Calculated properties

Task: estimate the r2SCAN molecular dynamics result for one impact of a neutral 5 eV F atom on (2×1)-reconstructed silicon (100) surface with one bromine atom bonded to each dimer atom (incident along the normal, on a line that passes 0.93 Å from Br 2.1 Å above the top and 0.70 Å from Si at the top, slab at 0 K) (remark: not checked against measurements; one trajectory, not a mean).
Answer: kinetic energy of the scattered F 1.43 eV, fraction of incident energy retained by the reflected F 28.5 %, F reflection angle (from the surface normal) 37 ° and change in flight direction of the F projectile on reflection 143 °

Q: What does transition-state theory on r2SCAN+rVV10 give for the reaction O-SiHCl2* + H2O2 → O-SiHCl(OOH)* + HCl (co-reactant's ligand exchange; following O-H* + SiHCl3 → O-SiHCl2* + HCl; the grafted Si is bonded to one O of the surface) on OH-terminated α-cristobalite SiO2(101) with 4.9 OH nm⁻² as single silanols (1.63 nm² cell) (remark: this method missed its lab check on barriers; a higher saddle may lie on the way)?
A: The log10 of the first-order rate constant in s⁻¹ for barrier crossing from the adsorbed state at 300 °C is 7.0 and the log10 of the first-order rate constant in s⁻¹ for barrier crossing from the adsorbed state at 400 °C is 7.5.

Q: What does PBEsol on r2SCAN geometries give for Fe solute in hexagonal MoP (P-6m2) (rich limits set by the pure elements or spontaneous vacancies, ignoring other compounds) (remark: the same calculation in r2SCAN missed its lab check; this route is in doubt)?
A: The activation energy for P-vacancy-mediated diffusion at equilibrium under Mo-rich conditions, referenced to the most stable site is 4.18 eV and the activation energy for P-vacancy-mediated diffusion at equilibrium under P-rich conditions, referenced to the most stable site is 8.75 eV.

Q: What does HSE06 on r2SCAN geometries give for an O atom (bonded to 3 In; 3.05 Å from the defect) at an O vacancy (charge +2; the missing O was bonded to 3 In and 1 Ga; nearest metals In at 2.2 Å, Ga at 2.2 Å, In at 2.3 Å, In at 2.5 Å and In at 3.3 Å) in non-crystalline In-Ga oxide of metal composition In:Ga = 3:1 (remark: such values missed their lab check; a learned potential made the glass; the structure isn't a minimum in HSE06)?
A: The ¹⁷O quadrupole coupling constant (C_Q) is 4.47 MHz.

Q: What does PBEsol ΔSCF on r2SCAN geometries give for a carbon–silicon defect pair (C_{B}–Si_{B}) in cubic BN (charge 0, atom: Si with 4 N at 1.69 to 1.77 Å and 1 C at 1.87 Å, part of the defect) (remark: such values missed their lab check; the frozen core may make Si's shifts 10 to 20% too large)?
A: The Si 2p binding energy minus that of silicon substituting for boron in charge state +1 is -1.43 eV.

Task: estimate the PBEsol (partly with r2SCAN force constants) + T-matrix and Boltzmann transport result for P on O's site in monoclinic HfO2 (P21/c) (threefold O site, charge -1, P relaxed off the site, no free-carrier scattering, 1e20 defects/cm³, axes a < b < c) (remark: the same calculation in r2SCAN missed its lab check on dopants that give free carriers; the defect's scattering is probably a little low; the host's anharmonic force constants fit less well than usual).
Answer: a-axis phonon thermal conductivity at room temperature 10.1 W/mK, b-axis lattice thermal conductivity κ_lat at room temperature 11.4 W/mK and κph (⊥ ab, T = 300 K) 8.87 W/mK

Q: What does r²SCAN give for a Zn atom (bonded to 4 O; 3.32 Å from the defect) at an O vacancy (charge +2; the missing O was bonded to 1 In and 3 Zn; nearest metals Zn at 2.2 Å, In at 2.3 Å, Zn at 2.3 Å, Zn at 2.5 Å and Zn at 3.3 Å) in non-crystalline In-Zn oxide of metal composition In:Zn = 1:5 (remark: such values missed their lab check; a learned potential made the glass)?
A: The C_Q (e²qQ/h) of ⁶⁷Zn is 19.8 MHz and the asymmetry parameter η of the electric field gradient tensor is 0.54.

Task: estimate the HSE06 ΔSCF on r2SCAN geometries result for an In atom (with a share of the trapped electrons; neighbours O at 2.21, 2.24 and 2.31 Å; nearest metal Zn at 2.84 Å; 2.73 Å from the defect) at interstitial H (charge -1; as a hydroxyl; nearest metals Zn at 2.3 Å, Zn at 2.4 Å, Zn at 2.4 Å, In at 2.7 Å and Zn at 2.8 Å) in non-crystalline In-Zn oxide of metal composition In:Zn = 1:3 (remark: not checked against measurements; a learned potential made the glass; it may ionize in a larger cell; metals trap two of the electrons, and in HSE06 such forms are almost never as stable as charge +1; includes a lasting rearrangement of the glass; without the cell's charged background, about 0.2 eV higher per unit of positive charge).
Answer: indium 3d core-level binding energy minus its mean value in the film without defects -0.73 eV